Calculated properties

(0001) surface of β-Si3N4 with NH2 and NH coverages of 6.0 and 6.0 nm⁻², Sb atom (in C4H10O2Sb; bonded to 2 O, and to N of the surface) of the adsorbed product of the step N-H* + Sb(OEt)3 → N-Sb(OEt)2* + EtOH, coverage 0.67 per nm² | r2SCAN ΔSCF on r2SCAN+rVV10 geometries (remark: not checked against measurements; the product may have lower forms; less sure, as electrons probably drifted into a level that the hole pulls down) | core-level Sb 3d5/2 binding-energy shift (relative to Sb bonded to 3 O in gaseous Sb(OEt)3): -1.85 eV | final-state (screening) part of the Sb 3d5/2 shift (relative to Sb bonded to 3 O in gaseous Sb(OEt)3): -1.13 eV
(101) face of alpha-cristobalite SiO2 carrying 4.9 hydroxyls per square nanometre as single silanols, Sb atom (in C2H5OSb; bonded to O, and to O of the surface) of the adsorbed product of the step O-Sb(OEt)2* + H → O-Sb(OEt)* + EtOH (earlier: Sb(OEt)3 binds at O-H and loses OEt as EtOH), coverage 0.61 per nm² | r2SCAN ΔSCF on r2SCAN+rVV10 geometries (remark: not checked against measurements; the product may have lower forms; less sure, as electrons probably drifted into a level that the hole pulls down; about the mean of a spin-split line) | core-level Sb 3d5/2 binding-energy shift (relative to Sb bonded to 3 O in gaseous Sb(OEt)3): -0.27 eV | final-state (screening) part of the Sb 3d5/2 shift (relative to Sb bonded to 3 O in gaseous Sb(OEt)3): -0.56 eV